DFT results

| formula | system | functional | remark | total electron ionization cross section at 50 eV [Å²] | total electron ionization cross section at 70 eV [Å²] | total electron ionization cross section at 100 eV [Å²] | total electron ionization cross section at 200 eV [Å²] | total electron ionization cross section at 500 eV [Å²] | total electron ionization cross section at 1000 eV [Å²] |
|---|---|---|---|---|---|---|---|---|---|
| gaseous InMe(OEt) | name: ethoxo(methyl)indium | binary-encounter-Bethe (BEB) theory on Hartree-Fock orbitals with an ωB97M-V threshold | not checked against measurements | 13.1 | 14.1 | 13.9 | 11.3 | 6.86 | 4.23 |
| gaseous Ir(C5Me5)(C2H4)2 | name: bis(ethylene)(pentamethylcyclopentadienyl)iridium | binary-encounter-Bethe (BEB) theory on Hartree-Fock orbitals with an ωB97M-V threshold | not checked against measurements; Hartree-Fock's electronic state may differ from DFT's | 38.1 | 40.3 | 39.2 | 31.1 | 18.2 | 11.0 |
| gaseous AlMe(OAc) | name: (acetato)(methyl)aluminium | binary-encounter-Bethe (BEB) theory on Hartree-Fock orbitals with an ωB97M-V threshold | not checked against measurements | 11.6 | 12.4 | 12.2 | 9.85 | 5.87 | 3.58 |
| gaseous Nb(NtBu)(NEt2)2 | name: (tert-butylimido)bis(diethylamido)niobium | binary-encounter-Bethe (BEB) theory on Hartree-Fock orbitals with an ωB97M-V threshold | not checked against measurements; Hartree-Fock's electronic state may differ from DFT's | 40.4 | 43.0 | 42.0 | 33.4 | 19.6 | 11.9 |
| gaseous CoMe | name: methylcobalt | binary-encounter-Bethe (BEB) theory on Hartree-Fock orbitals with an ωB97M-V threshold | not checked against measurements; Hartree-Fock's electronic state may differ from DFT's | 6.17 | 6.40 | 6.22 | 5.13 | 3.22 | 2.03 |
| gaseous AlMe(acac) | name: (acetylacetonato)(methyl)aluminium | binary-encounter-Bethe (BEB) theory on Hartree-Fock orbitals with an ωB97M-V threshold | not checked against measurements | 18.3 | 19.4 | 19.0 | 15.2 | 8.99 | 5.47 |
| gaseous MoCp(OH)2 | name: (cyclopentadienyl)dihydroxomolybdenum | binary-encounter-Bethe (BEB) theory on Hartree-Fock orbitals with an ωB97M-V threshold | not checked against measurements; Hartree-Fock's electronic state may differ from DFT's; a ground state's spin is unsure | 17.5 | 18.9 | 18.7 | 15.2 | 9.14 | 5.59 |
| gaseous InMe(tBu) | name: (tert-butyl)(methyl)indium | binary-encounter-Bethe (BEB) theory on Hartree-Fock orbitals with an ωB97M-V threshold | not checked against measurements | 17.5 | 18.4 | 17.8 | 14.1 | 8.37 | 5.11 |